Computed values

Within DFT-r2SCAN, CoPdV2 (P4/mmm) is found to have a rigidity modulus of 81.7 GPa, a Young's modulus E of 212 GPa, a Poisson's ratio of 0.30, a theoretical density of 8.57 g cm⁻³, a hydrostatic bulk modulus of 170 GPa and a universal anisotropy factor AU of 1.2.
Within DFT-r2SCAN, BaMo2O12P2 (P21/c) is found to have a rigidity modulus of 38.2 GPa, a Young's modulus E of 95.3 GPa, a Poisson's ratio of 0.25, a theoretical density of 4.22 g cm⁻³, a hydrostatic bulk modulus of 58.5 GPa and a universal anisotropy factor AU of 1.5.
C2FeO6Zn (P-1) was studied in r2SCAN+U, where its rigidity modulus equals 49.9 GPa, its Young's modulus E equals 133 GPa, its Poisson's ratio equals 0.33, its theoretical density equals 4.19 g cm⁻³, its hydrostatic bulk modulus equals 124 GPa and its universal anisotropy factor AU equals 0.68.
Within DFT-r2SCAN, AlBa3HO4 (Pnma) is found to have a rigidity modulus of 36.9 GPa, a Young's modulus E of 94.5 GPa, a Poisson's ratio of 0.28, a theoretical density of 5.39 g cm⁻³, a hydrostatic bulk modulus of 71.1 GPa and a universal anisotropy factor AU of 0.17.